Calculated properties

compound & case & method & remark & result \\
\hline
bare TiO$_{2}$ rutile (110) surface & C atom (in C2H6Al; bonded to 3 H and Al; C-Al 1.98 Å) of the adsorbed product of the step AlMe3 → AlMe2* + Me*, θ = 0.87 nm⁻² & PBEsol ΔSCF on r²SCAN+rVV10 geometries & not checked against measurements; the product may have lower forms & C 1s BE shift from the vapor-phase AlMe3 value for C with bonds to 3 H and Al -0.80 eV \\
clean TiN(100) & C atom (bonded to 2 H and 2 F) of intact adsorbed CH2F2, θ = 0.86 nm⁻² & PBEsol ΔSCF on r²SCAN+rVV10 geometries & not checked against measurements; the hole is probably overscreened in this small cell & work-function-corrected C 1s BE shift (adsorbate-free surface Φ added) relative to C coordinated by 2 H and 2 F in gas-phase CH$_{2}$F$_{2}$ -2.80 eV \\
α-cristobalite SiO2(101) with 4.9 single silanols per nm² & C atom (in C6H19HfInN3O2; bonded to 3 H and N; 1.3 Å above the adsorbate-free surface's top heavy atom) of the adsorbed product of the step In-O-H* + Hf(NMe2)4 → In-O-Hf(NMe2)3* + HNMe2 (earlier: InMe3 binds at O-H and loses Me as CH4, then H2O replaces the grafted group's Me with OH, releasing CH4 (twice)), coverage 0.61 per nm² & r²SCAN ΔSCF on r²SCAN+rVV10 geometries & not checked against measurements; the product may have lower forms & carbon 1s core-electron binding-energy shift relative to C bonded to 3 H and N in gaseous Hf(NMe2)4, averaged over 8 such atoms -0.02 eV; initial-state term of the C 1s BE shift, ref. C bonded to 3 H and N in gaseous Hf(NMe2)4 (average of 8 such atoms) 0.66 eV; ΔE$_{FS}$ for C 1s relative to C bonded to 3 H and N in gaseous Hf(NMe2)4, mean of 8 such atoms -0.68 eV \\
2×1-reconstructed Ge(100) slab with both atoms of every dimer singly H-terminated & C atom (in C5H5Mg; bonded to H, 2 C and Mg; one of 5 alike) of the adsorbed product of the step Ge-H* + MgCp2 → Ge-Mg(C5H5)* + CpH, θ = 0.78 nm⁻² & r²SCAN ΔSCF on r²SCAN+rVV10 geometries & not checked against measurements; the product may have lower forms & C 1s binding energy minus that of C bonded to H, 2 C and Mg in gaseous MgCp2 -0.46 eV; initial-state effect on the C 1s BE shift relative to the C atom bonded to H, 2 C and Mg in MgCp2 vapor 0.73 eV; final-state component of the C 1s core-level shift (CLS) vs. C bonded to H, 2 C and Mg in gas-phase magnesocene -1.19 eV \\
fluorinated bixbyite In$_{2}$O$_{3}$(111) with a bridging fluorine density of 3.4 × 10¹⁴ cm⁻² & C atom (in C5H7O2; bonded to 3 H and C; one of 2 alike) of reacted acetylacetone (enol) (split into C5H7O2 (on In) and H (on O)), θ = 0.56 nm⁻² & HSE06 ΔSCF on r²SCAN+rVV10 geometries & not checked against measurements; other products may be lower & C 1s BE shift relative to the free Hacac molecule (C bonded to 3 H and C), 2-atom average -0.82 eV \\
bare, unpassivated amorphous Al$_{2}$O$_{3}$ & C atom (in C5H7O2; bonded to 3 H and C; one of 2 alike) of reacted acetylacetone (enol) (split into C5H7O2 (on Al) and H (on O)), θ = 0.90 nm⁻² & PBEsol ΔSCF on r²SCAN+rVV10 geometries & not checked against measurements; one small patch, and a learned potential made the glass; other products may be lower & C 1s BE shift relative to the free Hacac molecule (C bonded to 3 H and C), 2-atom average 0.12 eV \\
clean (0001) surface of β-Si$_{3}$N$_{4}$ & C atom (bonded to 3 H and C; one of 9 alike) of intact adsorbed Ta(NtBu)(NEt2)3, θ = 0.67 nm⁻² & PBEsol ΔSCF on r²SCAN+rVV10 geometries & not checked against measurements; the surface is metastable, as it has a lower form & core-level C 1s binding-energy shift (relative to C bonded to 3 H and C in gaseous Ta(NtBu)(NEt2)3, a mean over 9 such atoms) 0.68 eV \\
hydroxylated monoclinic HfO2(001), with 7.6 bridging OH per nm² & C atom (bonded to 3 H and C) of intact adsorbed EtSH, coverage 0.95 per nm² & PBEsol ΔSCF on r²SCAN+rVV10 geometries & not checked against measurements & C 1s XPS chemical shift from C bound to 3 H and one C in gas-phase CH3CH2SH -0.56 eV \\
4H-SiC & Ir$_\text{Si}$, 4H polytype, charge +1, on the Si site with 4 C at 1.88 to 1.89 Å, atom: C with 3 Si at 1.90 Å and 1 Ir at 1.98 Å, 2.0 Å from the defect & PBEsol ΔSCF on r²SCAN geometries & such values missed their lab check & C 1s XPS chemical shift vs. the equivalent site in the defect-free crystal 0.94 eV; ΔE$_{B}$(C 1s) relative to the perfect-crystal C site average 0.91 eV \\
hydroxylated m-ZrO$_{2}$(001) slab with 7.5 bridge-bonded OH per nm² of surface & C atom (in C4H10Al; bonded to 2 H, C and Al; one of 2 alike) of the adsorbed product of the step O-H* + AlEt3 → O-AlEt2* + C2H6, θ = 0.93 nm⁻² & r²SCAN ΔSCF on r²SCAN+rVV10 geometries & not checked against measurements; the product may have lower forms & C 1s binding energy shift relative to C bonded to 2 H, C and Al in gas-phase triethylaluminum -1.36 eV; ΔBE_initial(C 1s) vs. C bonded to 2 H, C and Al in gaseous triethylaluminum -0.42 eV; final-state effect on the C 1s core-level binding-energy shift relative to C bonded to 2 H, C and Al in gas-phase Al(C2H5)3 -0.94 eV \\
4H-SiC(1$\bar{1}$00) with an overlayer of SiO$_{2}$ & C atom (bonded to 4 Si at 1.86 to 1.95 Å; 3.1 Å from the defect's centre; 3.7 Å into the 4H-SiC from the interface) at a C vacancy (charge +2; 5.6 Å into the 4H-SiC from the interface) in a stack & r²SCAN ΔSCF on HSE06 geometries & atoms' shifts narrowly missed their lab check; one small model of the interface & XPS binding-energy shift of C 1s from the same atom's defect-free value 0.88 eV \\
a-InGaZnO$_{4}$ with OH coverage of 6.9 nm⁻² & C atom (bonded to 3 H and N; one of 6 alike) of intact adsorbed In(NMe2)3, θ = 0.86 nm⁻² & HSE06 ΔSCF on r²SCAN+rVV10 geometries & not checked against measurements; one small patch, and a learned potential made the glass; the surface is metastable, as it has a lower form & core-level C 1s binding-energy shift (relative to C bonded to 3 H and N in gaseous In(NMe2)3) -0.23 eV \\